DFT results

* InGa3Se3S [P3m1]: PBE+D3(BJ) single-crystal elastic constant C13 10.31 GPa, single-crystal elastic constant C33 37.95 GPa, single-crystal elastic constant C44 9.50 GPa
* AuCoAs2 [P-3m1]: GGA-PBE single-crystal elastic constant C13 75.58 GPa, single-crystal elastic constant C33 192.8 GPa, single-crystal elastic constant C44 4.25 GPa, Voigt-Reuss-Hill Poisson ratio ν_VRH 0.448